Calculated properties

Calculations on RbBe2MnCl8 (space group P-1) with r2SCAN+U+rVV10 yield an electron effective mass of 2.00 electron masses.
With r2SCAN, we obtain for orthorhombic Ti3NbC4 (space group #65) an interband ε2 (3 eV) of 23 and an interband ε2 (5 eV) of 11.
With r2SCAN, we obtain for rhombohedral Cs2ThW3O12 (space group #166) an electron mass (in the ab plane) of 0.80 m_e.
Calculations on monoclinic Nb2MoO6 (space group #12) with r2SCAN+U yield a bulk modulus of 216 GPa.
With r2SCAN+rVV10, we obtain for triclinic ZnInGaTeS3 (space group #1) an elastic constant (C44) of 35.7 GPa, an elastic constant (C55) of 34.5 GPa, an elastic constant (C66) of 31.1 GPa, an elastic constant (C14) of -0.1 GPa, an elastic constant (C15) of -7.0 GPa and an elastic constant (C16) of 2.3 GPa.
With HSE06, we obtain for MgAl2GeO6 (space group C2/c) a computed least direct gap of 4.66 eV and a computed band gap with spin-orbit coupling of 4.66 eV.
With r2SCAN, we obtain for orthorhombic SrCa2Au3 (space group #65) a field gradient Vzz (Sr) of 2.03 ×10²¹ V/m², a field gradient's asymmetry (Sr) of 0.33, a quadrupole coupling size (Sr) of 15.0 MHz, a highest NQR line (Sr) of 2.47 MHz, a field gradient Vzz (Ca) of -0.50 ×10²¹ V/m² and a field gradient's asymmetry (Ca) of 0.40.
Calculations on orthorhombic RbBaAlTe3 (space group #63) with r2SCAN+rVV10 yield a mean Bader charge (Rb) of 0.80 e, a mean Bader charge (Ba) of 1.41 e, a mean Bader charge (Al) of 1.88 e and a mean Bader charge (Te) of -1.36 e.
With r2SCAN + SOC, we obtain for monoclinic Tl2TiW3O12 (space group #5) a valence spin splitting of 2 meV and a conduction spin splitting of 140 meV.
With r2SCAN+U shifted to the HSE06 gap, we obtain for monoclinic Sr2TaMoO6 (space group #14) a computed onset above band gap of 1.03 eV, an onset of direct absorption at 10 per μm of 3.09 eV, a direct absorption at 589 nm of 0.00 per μm and an efficiency of an ideal solar cell 0.5 μm thick by direct absorption of 4.6 %.
With r2SCAN, we obtain for tetragonal V3Al (space group #123) a mean Bader basin volume (V) of 14.0 Å³ and a mean Bader basin volume (Al) of 14.9 Å³.
With r2SCAN, we obtain for VMo2Si (space group P42/mmc) an interband ε2 (3 eV) of 25 and an interband ε2 (5 eV) of 11.
With r2SCAN+rVV10, we obtain for the Mössbauer hyperfine parameters of 121Sb in orthorhombic Sr3Rh2Sb3 (space group #63) a mean isomer shift against InSb of 1.05 mm/s.
Calculations on tetragonal SrLa2Au2 (space group #127) with r2SCAN yield an electrons per atom (filled shells, La 5d) of 2.4, a band centre from the Fermi level (filled shells, La 5d) of -1.79 eV, an electrons per atom (filled shells, La 4f) of 0.1, a band centre from the Fermi level (filled shells, La 4f) of -1.86 eV, an electrons per atom (filled shells, Au 5d) of 9.6 and a band centre from the Fermi level (filled shells, Au 5d) of -4.87 eV.
With r2SCAN, we obtain for LaRh2Ge (space group Cmcm) a mean interband ε2 from 800 to 2500 nm of 31.
Calculations on monoclinic Y4Ni2Zn3 (space group #10) with r2SCAN yield a states at the Fermi level per eV per atom of its element (Y 4d) of 0.81, a states at the Fermi level per eV per atom of its element (Ni 3d) of 0.35 and a states at the Fermi level per eV per atom of its element (Zn 3d) of 0.009.